Simulation summary

SnO (tin(II) oxide), 2D form
functional: PBE
computed band gap: 3.0 eV

MgCdS2 in R-3m
functional: PBEsol
remark: doubtful
hole conductivity effective mass (directional harmonic mean): 0.738 m_0